First-principles data

Crystal, Space group, Functional, Remark, Formation energy [eV per atom]
ZrCrNi4Te6, Pm, rev-vdW-DF2, -, -0.34
Sn4As3P, Pm-3m, hybrid DFT (HSE06), doubtful: it includes the strain energy of another functional's geometry, -0.01
GeSn2Se2Te, Fmm2, WC, doubtful: it includes the strain energy of another functional's geometry, -0.32
Sr2RhCdN, P4/mmm, hybrid DFT (HSE06), doubtful: it includes the strain energy of another functional's geometry, -0.46
double perovskite Ba2ZnUO6, -, MACE-MPA-0 (machine-learned potential), -, -2.92
MnAu2Ga, Pmmm, WC, doubtful: it includes the strain energy of another functional's geometry, -0.08
Ru7Si2O12, C2/c, hybrid DFT (HSE06), "doubtful: a missing or small moment may come from starting with too little spin, or none", -1.03
Mn2V3AlS8, R-3m, PET-OMat-S (machine-learned potential), -, -0.84
Sr2IrRhZn4, Amm2, DFT (PBEsol), -, -0.30
LaAu6Si2, P4/mmm, SevenNet-l3i5 (machine-learned potential), -, -0.36
PdTlSe, C2/m, hybrid DFT (HSE06), doubtful: it includes the strain energy of another functional's geometry, -0.46
Pt2Ni3AgAl6, Amm2, DFT (r2SCAN), -, -0.67
FeIn3, P42/mnm, SevenNet-0 (machine-learned potential), doubtful: it relaxed to a cell whose proportions differ from the given one's by over 8%, 0.00
CdHg2ZnTe4, R3m, PET-MAD-S 1.6 (machine-learned potential), -, -0.38
HgZnSTe, R3m, WC, -, -0.35
C24H12Cl6, P-1, HSE06+D3(BJ), doubtful: it includes the strain energy of another functional's geometry, 0.06